Simulation summary

bare TiN(100), reaction Hf(MeCp)2Me(OMe) → C14H19HfO* + H* (by C-H scission, with the H going to the surface's N; Hf(MeCp)2Me(OMe) = methoxo(methyl)bis(methylcyclopentadienyl)hafnium), 1.16 nm² cell by r2SCAN+rVV10 => length of the new H-N bond in the product 1.04 Å
(0001) surface of β-Si3N4 with 6.0 OH and 6.0 NH groups per square nanometre, reaction EtOH → OEt* + H* (by O-H scission, opening one of the surface's Si-N bonds; EtOH = ethanol), 1.50 nm² cell by r2SCAN+rVV10 (remark: the slab has a lower form) => length of the new H-N bond in the product 1.01 Å, length of the new O-Si bond in the product 1.66 Å